Calculated properties

Compound, System, Theory, Remark, O 1s BE shift vs. mean O BE of the defect-free film [eV]
amorphous InGaZnO4 of low density (4.75 g/cm³), "O atom (of a hydroxyl; neighbours In at 2.08 Å (which has 4 O), In at 2.18 Å (6 O); H at 0.977 Å; 0.98 Å from the defect) at interstitial H (charge -1; as a hydroxyl; nearest metals In at 2.6 Å, Zn at 2.7 Å, In at 2.7 Å, Ga at 3.0 Å and Ga at 3.1 Å)", r2SCAN ΔSCF, "a learned potential made the glass; metals trap two of the electrons, and in HSE06 such forms are almost never as stable as charge +1; without the cell's charged background, about 0.2 eV higher per unit of positive charge", 1.04